{"formula": "NiAs-type CrTe", "sg": "P63/mmc", "xc": "LDA", "net moment [μB/atom]": 1.73, "measured": "saturation moment per atom 1.2 μB (extrapolated to 0 K)"}
{"formula": "Li2O3", "sg": "C2/m", "xc": "SevenNet-l3i5 (machine-learned potential)", "remark": "without LO-TO splitting", "top optical phonon [cm-1]": 1162}
{"formula": "LaTaO4", "sg": "Pmn21", "xc": "PBEsol", "density [g/cm³]": 4.423, "mean distance to the nearest neighbour [Å]": 1.961, "lattice constant a [Å]": 4.022, "lattice constant b [Å]": 6.785, "lattice constant c [Å]": 10.56, "mean distance from the La site to its 5 nearest neighbours [Å]": 2.329}
{"formula": "cubic BaZrO3", "sg": "Pm-3m", "case": "-0.75% biaxial strain in the (001) plane", "xc": "LDA", "lowest optical phonon at the zone centre (negative if imaginary) [cm⁻¹]": 102.2, "mean electronic relative permittivity": 4.931, "measured": "unstrained BaZrO3 (Pm-3m): electronic permittivity 4"}